v2-sregTM predicts that MnS (I-4m2) has a mean electron effective mass of 1.83 electron masses.
AM05 gives Br5 K1 Na4 (Immm) a mean electron effective mass of 0.34 electron masses.
r2SCAN+D3(BJ) predicts that S4 Se4 Si1 Sn3 (P2/m) (+1.5% biaxial strain parallel to (100)) has a mean electron effective mass of 0.38 electron masses.
N12 predicts that Bi1 La1 O6 Zn2 (R$\bar{3}$) (sheared by +3.6% between the [11$\bar{2}$0] and [1$\bar{1}$00] axes) has a mean electron effective mass of 0.52 electron masses.
HSE06 gives Mg5TeSe4 (Immm) (remark: doubtful) a mean electron effective mass of 0.28 electron masses.
r2SCAN predicts that RbPaF6 (Cmme) (at 5 GPa) (remark: doubtful) has a mean electron effective mass of 6.34 electron masses.
r2SCAN predicts that Hf3 O9 Pb2 Sn1 (Cmmm) (remark: doubtful) has a mean electron effective mass of 0.28 electron masses.
r2SCAN+D3(BJ) predicts that Ge1 S4 Se2 Sn2 (C2/m) (remark: doubtful) has a mean electron effective mass of 0.45 electron masses.
mBJ predicts that Al1 Ga1 In2 O6 (Cm) (biaxially strained by +1% in the (010) plane, cell otherwise fixed) has a mean electron effective mass of 0.35 electron masses.
HSE06+D3 gives C$_{10}$H$_4$Cl$_2$N$_2$S (P$\bar{1}$) (external pressure of 3 GPa) (remark: doubtful) a mean electron effective mass of 1.75 electron masses.
r2SCAN gives K2 Mn1 S2 (Ibam) ([100] axis strained uniaxially by +0.75%) a mean electron effective mass of 3.23 electron masses.
r2SCAN+D3(BJ) gives C$_6$H$_5$I$_2$N (P2$_1$2$_1$2$_1$) (remark: doubtful) a mean electron effective mass of 1.95 electron masses.